First-principles data

Crystal; System; Theory; Remark; Reaction energy per H of filling the vacancy from H2 gas (negative if favourable) (charge 0 when empty and +1 when filled, Fermi level at the conduction band minimum) [eV]; Reaction energy per H of filling the vacancy from H2 gas (negative if favourable) (charge +2 when empty and +1 when filled, Fermi level at the conduction band minimum) [eV]
O vacancy filled by one H in amorphous Ga-Sn-Zn oxide, Ga:Sn:Zn atomic ratio 1:2:4; site mean; DD-PBE0; "a learned potential made the glass; not checked against measurements"; -0.12; -1.32
O vacancy filled by one H in amorphous In-Ga-Sn oxide, In:Ga:Sn atomic ratio 4:1:1; site mean; HISS; "a learned potential made the glass; not checked against measurements"; -0.40; -0.66
H_O in a-InSnO (In:Sn = 5:1); site mean; HISS; "a learned potential made the glass; not checked against measurements"; -0.85; -0.06